C12H12CdCl2N2O2 (P-1), missing N atom, in equilibrium with the host's decomposition products
functional: r²SCAN+rVV10 with HSE06 band edges
formation energy with the Fermi level at midgap: 1.08 eV

Heusler Pd2ZrIn (110), Pd2ZrIn termination above Pd2ZrIn
functional: DFT (r2SCAN)
direction-averaged surface stress (tensile positive): 2.3 N/m

VO2 (Pca21), (010) surface, ending in O over V, O and O, from the bulk band edges
functional: r²SCAN+U
IP: 6.7 eV

ordered Sr0.25Ca0.75O (Pm-3m), antisite Ca on the Sr sublattice, under the most favorable growth conditions for the defect
functional: r²SCAN with HSE06 band edges
remark: Its formation energy is below zero at every Fermi level, so either the crystal takes up this defect in bulk, or a competing phase that would limit it isn't listed
formation energy with the Fermi level at midgap: -0.40 eV